1. ReCl2F2 (I4/mmm): r2SCAN+rVV10 largest atomic magnetic moment 1.36 Bohr magnetons, saturation magnetization 0.00 T, min(E_non-FM) − EFM -119 meV per magnetic atom
2. NaMn4O8 (P4_1): r2SCAN+U (remark: the magnetic order is undecided) largest atomic magnetic moment 3.21 Bohr magnetons, saturation magnetization 1.08 T
3. K3Cu2FeO4 (P4_2/n): r²SCAN largest atomic magnetic moment 3.68 Bohr magnetons, saturation magnetization 0.00 T, min(E_non-FM) − EFM -5 meV per magnetic atom
4. BaOsNbO6 (P312): r2SCAN+rVV10 largest atomic magnetic moment 1.39 Bohr magnetons, saturation magnetization 0.00 T, min(E_non-FM) − EFM -9 meV per magnetic atom
5. Rh8Zn (I4/mmm): r²SCAN largest atomic magnetic moment 0.52 Bohr magnetons, saturation magnetization 0.34 T, magnitude of the spin polarization at the Fermi level 3 %, min(E_non-FM) − EFM 6 meV per magnetic atom
6. Mg2MnPCl3 (P3m1): r2SCAN+rVV10 largest atomic magnetic moment 3.59 Bohr magnetons, saturation magnetization 0.00 T, min(E_non-FM) − EFM -340 meV per magnetic atom
7. marcasite cobalt disulfide: r²SCAN largest atomic magnetic moment 1.06 Bohr magnetons, saturation magnetization 0.27 T, magnitude of the spin polarization at the Fermi level 100 %, min(E_non-FM) − EFM 41 meV per magnetic atom [measured: CoS2 (phase not stated): ordered moment 0.92 μB (single crystal, for Co, 1.8 K, polarized neutron scattering); CoS2 (pyrite, Pa-3): saturation moment per atom 0.283 μB]
8. BaVO3 (P6_3/mmc): r2SCAN+U largest atomic magnetic moment 0.53 Bohr magnetons, saturation magnetization 0.00 T, min(E_non-FM) − EFM -76.3 meV per magnetic atom
9. Re7CoN2 (Pmm2): r²SCAN largest atomic magnetic moment 1.13 Bohr magnetons, saturation magnetization 0.00 T, magnitude of the spin polarization at the Fermi level 0.0 %, min(E_non-FM) − EFM -9 meV per magnetic atom
10. K2MgNiF6 (P4/mmm): r2SCAN+U largest atomic magnetic moment 1.74 Bohr magnetons, saturation magnetization 0.00 T, min(E_non-FM) − EFM -50 meV per magnetic atom
11. Fe2Hf5O13 (P2/m): GGA-PBE largest atomic magnetic moment 3.21 Bohr magnetons, saturation magnetization 0.00 T, min(E_non-FM) − EFM -518.1 meV per magnetic atom
12. Mn2Co2B (Ibam): r²SCAN largest atomic magnetic moment 3.40 Bohr magnetons, saturation magnetization 0.00 T, magnitude of the spin polarization at the Fermi level 0.0 %, min(E_non-FM) − EFM -8 meV per magnetic atom